rhombohedral H₂KRb in R3m was studied in MS2, where its formation energy from the elements equals -0.25 eV per atom.
Within DFT (LDA), trigonal LiScTe₂ in P-3m1 is found to have an atomic volume of 23.8 Å³/atom.
tetragonal AlMoNbTi₃ in I4/mmm was studied in PET-MAD-S 1.6 (machine-learned potential), where its formation energy from the elements equals -0.16 eV per atom.
Within r²SCAN+D3(BJ)-ATM+SOC, cubic AuMoZr₂ in Fm-3m (biaxial ε∥ = +1%, (001) plane) is found to have an atomic volume of 19.0 Å³/atom.
Within hybrid DFT (HSE06), trigonal AlCuW in P3₁12 is found to have an atomic volume of 14.4 Å³/atom.
tetragonal Ca₂NaP₂Rb in P4mm was studied in r²SCAN+D4, where its theoretical E_gap equals 1.54 eV.
tetragonal GeRu₂W in P4/mmm was studied in DFT-PBEsol, where its D(E) averaged from about 0.2 eV below to about 0.2 eV above EF equals 0.671 states/eV per atom, its ⟨vF⟩ equals 4.864 10⁵ m/s, its Voigt–Reuss–Hill shear modulus equals 120.9 GPa, its aggregate Young's modulus Y (VRH) equals 318.1 GPa, its stiffness matrix element C11 equals 500.4 GPa and its stiffness matrix element C12 equals 137.4 GPa.
Within DFT (LDA), tetragonal InPtZn₂ in I-4m2 (in the unit cell of PtAu₂In) is found to have a theoretical E_gap of 0.00 eV.
Within BLYP, tetragonal Bi₃Ga₂In in I-4m2 (in the unit cell of InGa₂Sb₃) is found to have a D(E) averaged from about 0.2 eV below to about 0.2 eV above EF of 0.120 states/eV per atom.
Within DFT-PBEsol, Li2MgCl4 in Cmmm is found to have an atomic volume of 19.1 Å³/atom.
Within hybrid DFT (HSE06), NiPtAg2O4 in P2/m (+1.5% uniaxial strain along [010]) is found to have a theoretical smallest valence-to-conduction band gap at the same k-point of 2.180 eV, an energy relative to the unstrained structure of 2.183 meV per atom and a uniaxial stress (tension positive) of 3.658 GPa.
cubic AlCo₂Fe in Fm-3m (biaxial ε∥ = -2%, (001) plane) was studied in SevenNet-0 (machine-learned potential), where its lowest ω_opt(Γ) (< 0 if imaginary) equals 178.3 cm⁻¹.
orthorhombic BaBiCaGe in Pmmm was studied in r²SCAN+SOC, where its formation energy from the elements equals -0.61 eV per atom.
Within rev-vdW-DF2, trigonal Hf₂SSe₅Sn in P3m1 is found to have an average electron effective mass of 0.42 m_0.
Within MACE-MPA-0 (machine-learned potential), tetragonal InPd₂Ta in P4/mmm is found to have a Voigt–Reuss–Hill shear modulus of 48.48 GPa, an aggregate Young's modulus Y (VRH) of 130.5 GPa, a stiffness matrix element C11 of 212.8 GPa, a stiffness matrix element C12 of 101.6 GPa, a stiffness matrix element C13 of 115.7 GPa and a stiffness matrix element C33 of 179.3 GPa.
Within PET-OMat-S (machine-learned potential), Na2CdZnP2 in P-6m2 is found to have an atomic volume of 22.5 Å³/atom.